Computed values

- Sn2Si3Ge5 [Cm], -1.2% biaxial strain in the (100) plane: DFT (PBEsol) longest center-to-vertex distance in the Si coordination polyhedron 2.592 Å, lattice strain perpendicular to the (100) planes 0.719 %
- Ni4GeSi3 [#4], -1.5% isotropic strain within the (001) plane: DFT (PBEsol) longest center-to-vertex distance in the Si coordination polyhedron 2.729 Å, lattice strain perpendicular to the (001) planes 2.099 %
- GeSi2N4 [P21/m], -1.2% biaxial strain in the (001) plane: DFT (PBEsol) longest center-to-vertex distance in the Si coordination polyhedron 1.745 Å, lattice strain perpendicular to the (001) planes 0.930 %
- GeSi3 [#10], -1% uniaxial strain parallel to [100]: DFT (PBE) longest center-to-vertex distance in the Si coordination polyhedron 2.423 Å, mean strain normal to the load axis 0.140 %